With r²SCAN+U, we obtain for CsTlTi4V6O24 in P21 a bulk modulus B of 73 GPa.

With DFT-r2SCAN, we obtain for NiZnAs in F-43m a bulk modulus B of 115 GPa.

With HSE06+D3, we obtain for Na2SnSbI in R3m a theoretical smallest direct band-gap energy E_g,dir of 1.90 eV and a mass per unit volume of 4.60 g/cm^3.

With BSE on r²SCAN, we obtain for (OF2)(PF5) in P21 a linear dichroism in O K-edge XAS of 21.97 Mb and a BSE depth of the lowest-energy O K-edge XAS peak below the CBM of 9.0 eV.